First-principles data

Calculations on Ni2CuAl3 in P4/mmm with r²SCAN yield a density of states N(E) averaged over approximately E_F ± 0.4 eV of 0.288 states/eV per atom.
Calculations on Ag5Al6 in C2/m with r²SCAN yield a density of states N(E) averaged over approximately E_F ± 0.4 eV of 0.279 states/eV per atom.
Calculations on CoGa2 in Fddd with GGA-PBEsol yield a density of states N(E) averaged over approximately E_F ± 0.4 eV of 0.719 states/eV per atom, a VRH shear modulus G of 49.32 GPa, a Young's modulus (Voigt–Reuss–Hill average) of 130.7 GPa, a ν_H of 0.325, an isotropic aggregate V_P of 4.874 km s⁻¹ and a polycrystalline transverse sound velocity of 2.483 km s⁻¹.
Calculations on a neutral Ni vacancy in CaNi4Sb2 in P42/mnm (28-atom cell) with BLYP yield a density of states N(E) averaged over approximately E_F ± 0.4 eV of 0.890 states/eV per atom.